First-principles data

| Crystal | System | Method | Remark | C 1s core-level binding energy (CLBE, from the surface's pre-adsorption vacuum level, aligned to one measured peak) [eV] |
|---|---|---|---|---|
| amorphous HfO2 surface at a coverage of 6.7 OH per nm² | C atom (in C6H18N3Zr; bonded to 3 H and N; one of 6 alike) of the adsorbed product of the step O-H* + Zr(NMe2)4 → O-Zr(NMe2)3* + HNMe2, coverage 0.84 per nm² | PBEsol ΔSCF on r²SCAN+rVV10 geometries | its lab check passed, but had no case like this; one small patch, and a learned potential made the glass; the product may have lower forms | 289.58 |